DFT results

At the HISS level, TiFeO₃ (Amm2, No. 38) shows a net spin moment of 0.8 Bohr magnetons per atom.
At the PBEsol+SOC level, Mn₂VAl₃ (P4/mmm, No. 123) shows a net spin moment of 0.8 Bohr magnetons per atom.
According to DFT-r2SCAN, Fe₃SnAl₂ (P4/mmm, No. 123) (remark: doubtful: it relaxed to a cell whose proportions differ from the given one's by over 8%) has a net spin moment of 1.1 Bohr magnetons per atom.
According to PBEsol+SOC, Ni3Cu2 (R-3m) (at 8 GPa) has a net spin moment of 0.2 Bohr magnetons per atom.
At the optB88-vdW level, VWO5 (Amm2) (on the lattice of RuWO5) shows a net spin moment of 0.1 Bohr magnetons per atom.
At the r2SCAN+rVV10 level, MgYFe₄ (F4̄3m, No. 216) shows a net spin moment of 1.5 Bohr magnetons per atom.
At the BLYP+U level, anti-ThCr2Si2-type Gd₂BiO₂ (-2% biaxial strain in the (001) plane) shows a net spin moment of 2.8 Bohr magnetons per atom.
At the r2SCAN+SOC level, RhCu (P4/mmm, No. 123) shows a net spin moment of 0.5 Bohr magnetons per atom.
According to DFT-HSE06, Mn₂GaGe (Fm3̄m, No. 225) has a net spin moment of 2.2 Bohr magnetons per atom.
According to DFT-HSE06, MnCrB2 (Amm2) has a net spin moment of 0.8 Bohr magnetons per atom.
At the HSE12s level, Ti₂FeIr₂PdAl₂ (P4̄m2, No. 115) shows a net spin moment of 0.3 Bohr magnetons per atom.
At the HISS level, Sm₂Rh₆BC (Fm3̄m, No. 225) shows a net spin moment of 0.9 Bohr magnetons per atom.